DFT results

When Hf<sub>2</sub>Te (C2/m) is calculated with r2SCAN meta-GGA, the ω<sub>max</sub>(Γ) without LO-TO splitting is 181 cm-1.

We ran r2SCAN meta-GGA on LiSr<sub>2</sub>NiN<sub>2</sub> (P4<sub>2</sub>/mnm) and found that its ω<sub>max</sub>(Γ) without LO-TO splitting is 634 cm-1.